Calculated properties

1. clean (0001) surface of ruthenium, Br atom (in BrSi; bonded to Si) of reacted SiBr4 (split into BrSi (on Ru) and 3 × Br (on Ru)), surface coverage 0.99 nm⁻²: r2SCAN+rVV10 (remark: other products may be lower) interatomic distance between bonded Br and Si atoms 2.22 Å, height above the topmost non-hydrogen atom of the adsorbate-free surface 3.9 Å
2. bare NiSi(010), in the setting Pnma, whose b is the shortest axis, Br atom (bonded to Si of the surface) of adsorbed atomic Br, coverage 0.89 per nm²: r2SCAN+rVV10 (remark: the thin slab distorts; the surface is metastable, as it has a lower form) adsorbate–surface Br–Si bond length 2.27 Å, height above the topmost non-hydrogen atom of the adsorbate-free surface 2.2 Å